Computed values

crystal & symmetry & case & theory & remark & result \\
\hline
reaction HBr* → Br* + H* on Al-terminated Al$_3$Ti(110) precovered with 8.6 Br per nm² & - & supercell area of 1.4 nm² & r²SCAN+rVV10//rev-vdW-DF2 & the same calculation in rev-vdW-DF2 missed its lab check on clean surfaces' barriers; the surface itself rearranges; the layer rearranges into a lower form than its reference; the layer has a lower arrangement that the search missed; counts from the reactant's rearranged layer; may include a further rebuilding of the surface & activation barrier from the adsorbed reactant 0.94 eV \\
anatase TiO$_2$ & I4$_1$/amd, tetragonal & Mn substitutional on Ti, charge -1, spin 2, about D2d symmetry, nucleus: Mn with 6 O at 1.90 to 2.02 Å, part of the defect and with the most spin & DD-PBE0 on HSE06 geometries & not checked against measurements & quadrupole coupling eQVzz/h of ⁵⁵Mn 43.5 MHz \\
the gas-phase silylation InF3 + SiH2Cl2 → In(SiHCl2)F2 + HF & - & - & transition-state theory with Eckart tunneling on PBE0-D3(BJ)//ωB97X-D3(BJ) & not checked against measurements & log10 of the rate constant in cm³ molecule⁻¹ s⁻¹ (100 °C, high-pressure limit) -24.2; log10 of the rate constant in cm³ molecule⁻¹ s⁻¹ (200 °C, high-pressure limit) -22.0; log10 of the rate constant in cm³ molecule⁻¹ s⁻¹ (300 °C, high-pressure limit) -20.6; log10 of the rate constant in cm³ molecule⁻¹ s⁻¹ (400 °C, high-pressure limit) -19.5 \\
heavily Se-doped GaAlAs$_2$ (P-4m2) with 3.12% substitution on the As sublattice (6.8×10²⁰ cm⁻³) & - & ordered alloy, neutral dopants in a periodic supercell, undoped r2SCAN lattice parameters, without SOC & TASK on r²SCAN geometries & the same calculation in HSE06 missed its lab check & calculated change in the band gap (undoped host with as many electrons in jellium) -0.017 eV \\